MoTi4N5 (I4/mmm) by LDA+SOC → D(E) averaged from about 0.2 eV below to about 0.2 eV above EF 0.444 states/eV per atom
NiTaB (Cmcm), at 8 GPa by optB88-vdW → D(E) averaged from about 0.2 eV below to about 0.2 eV above EF 0.334 states/eV per atom
Au2MgCaSi2 (P-3m1), on the lattice of CaMgPd2Si2 by r2SCAN meta-GGA → D(E) averaged from about 0.2 eV below to about 0.2 eV above EF 0.304 states/eV per atom
CoTiGe (P6_3/mmc) by WC → D(E) averaged from about 0.2 eV below to about 0.2 eV above EF 0.822 states/eV per atom
Cu4Ag3 (I4/mmm), -2% biaxial strain in the (001) plane by BLYP → D(E) averaged from about 0.2 eV below to about 0.2 eV above EF 0.287 states/eV per atom
NiCo5Ru2 (I4/mmm) by BEEF-vdW → D(E) averaged from about 0.2 eV below to about 0.2 eV above EF 1.418 states/eV per atom, spin polarization near the Fermi level -24.16 %, largest atomic spin magnetic moment 1.647 μ_B
SnAlAu2Ba (P4/nmm), at 0.5 GPa by DFT (PBEsol) → D(E) averaged from about 0.2 eV below to about 0.2 eV above EF 0.563 states/eV per atom
MAX-phase GaTi2C, -1.2% uniaxial strain along [0001] by DFT-LDA → D(E) averaged from about 0.2 eV below to about 0.2 eV above EF 0.356 states/eV per atom
FeCo3 (P4/mmm) by MGGAC → D(E) averaged from about 0.2 eV below to about 0.2 eV above EF 0.596 states/eV per atom, spin polarization near the Fermi level -55.04 %, largest atomic spin magnetic moment 2.987 μ_B
SnAg8 (I4/mmm) by DFT-LDA (remark: doubtful) → D(E) averaged from about 0.2 eV below to about 0.2 eV above EF 0.229 states/eV per atom
anti-rutile Ti2N, +2.4% biaxial strain in the (100) plane, other dimensions held by r2SCAN meta-GGA → D(E) averaged from about 0.2 eV below to about 0.2 eV above EF 0.484 states/eV per atom, strain energy per atom 21.12 meV/atom, mean in-plane normal stress in the tension-positive convention 10.94 GPa
Mo4TaTi (F-43m) by DFT-LDA → D(E) averaged from about 0.2 eV below to about 0.2 eV above EF 0.759 states/eV per atom
Sr2LiAgIn4Sn2 (Amm2) by TM → D(E) averaged from about 0.2 eV below to about 0.2 eV above EF 0.213 states/eV per atom
SnSr2Te5 (Cm) by AM05 → D(E) averaged from about 0.2 eV below to about 0.2 eV above EF 0.124 states/eV per atom
MoCu2Br6 (R-3), on the lattice of Cu2MoCl6 by SOGGA → D(E) averaged from about 0.2 eV below to about 0.2 eV above EF 0.407 states/eV per atom, spin polarization near the Fermi level 99.72 %, largest atomic spin magnetic moment 1.687 μ_B
Sn4Cu2La3 (C2/m), -2% biaxial strain in the (100) plane by DFT (PBEsol) → D(E) averaged from about 0.2 eV below to about 0.2 eV above EF 0.443 states/eV per atom, strain energy per atom 10.58 meV/atom, mean in-plane normal stress in the tension-positive convention -3.381 GPa
AlNb6Sb (Pm-3), on the lattice of Nb6AlGa by HSE06 hybrid DFT → D(E) averaged from about 0.2 eV below to about 0.2 eV above EF 1.017 states/eV per atom
Ta5Mn4Ni (P4/mmm), +3% biaxial strain in the (001) plane, other dimensions held by vdW-DF-C09 → D(E) averaged from about 0.2 eV below to about 0.2 eV above EF 0.653 states/eV per atom
Au4GeSb3 (Pm-3m) by DFT (PBEsol) → D(E) averaged from about 0.2 eV below to about 0.2 eV above EF 0.457 states/eV per atom
Hg2MgSeTe2 (Immm), on the lattice of MgCd2SeTe2 by r2SCAN meta-GGA → D(E) averaged from about 0.2 eV below to about 0.2 eV above EF 0.389 states/eV per atom
Al2CuRuCo (P4mm), +3.6% shear strain between [001] and [100] by SCAN+rVV10 → D(E) averaged from about 0.2 eV below to about 0.2 eV above EF 0.654 states/eV per atom
Ru8W (I4/mmm) by DFT (PBEsol) → D(E) averaged from about 0.2 eV below to about 0.2 eV above EF 1.061 states/eV per atom
Ag6Pt (I4/mmm), on the lattice of NiAg6 by HISS → D(E) averaged from about 0.2 eV below to about 0.2 eV above EF 0.221 states/eV per atom
InAu2Zr3 (P4/mmm) by DFT (PBEsol) → D(E) averaged from about 0.2 eV below to about 0.2 eV above EF 0.854 states/eV per atom